| Crystal | Symmetry | Case | Method | Remark | Result |
|---|---|---|---|---|---|
| NiSi2 | Fm-3m | Co_Si | RPBE | not checked against measurements; the real crystal may never be dilute in its defects; its electronic state is unsure | defect formation energy relative to the lowest-energy Co site at the Ni-rich limit where a native defect becomes spontaneous 1.09 eV; defect formation energy relative to the lowest-energy Co site at the Si-rich limit where a native defect becomes spontaneous 3.06 eV; E_f − E_f,min for Co sites at mid-range chemical potentials 2.07 eV |
| (110) surface of molybdenum with a 2×1 superstructure of oxygen in threefold hollows at half-monolayer coverage | - | surface Mo atom (bonded to O, H and 10 Mo; 1.2 Å below the adsorbate-free surface's top heavy atom; one of 2 alike) beside reacted SiH4 (split into SiH3 (on O) and H (on Mo)), adsorption density 0.89 nm⁻² | r²SCAN+rVV10 | other products may be lower | bonded Mo–O distance 2.05 angstrom; bonded Mo–H distance 2.13 angstrom; minimum bond distance r_min(Mo–Mo) 2.60 angstrom; longest Mo-Mo bond distance 3.21 angstrom |
| Si | Fd-3m | 30° Shockley partial, Burgers vector 1/6⟨112⟩, line along ⟨110⟩, glide plane (111), core structure: glide set, with its core atoms paired along the line, dipole array with cores 18 Å apart | DFT (r2SCAN) | not checked against measurements; depends a little on where the elastic correction puts the line | Ec at r0 = b 0.091 eV/Å |
| amorphous SiO2 with 4.1 OH/nm² | - | reaction O-H* + O-Ru(C5H5)* → (O)2Ru* + CpH (later ligand exchange; following O-H* + RuCp2 → O-Ru(C5H5)* + CpH; the grafted Ru is bonded to one O and one OH of the surface), periodic surface cell, 1.45 nm² | transition-state theory on HSE06-D3(BJ)//r²SCAN+rVV10 | r2SCAN+rVV10 missed its lab check on barriers; a spin crossing wasn't calculated; may be largely strain; one patch of a glass that a learned potential made; the products lie above the transition state | log10 of the rate constant in s⁻¹ at 100 °C -3.0; log10 of the rate constant in s⁻¹ at 200 °C 0.3; log10 of the rate constant in s⁻¹ at 300 °C 2.5; log10 of the rate constant in s⁻¹ at 400 °C 4.1 |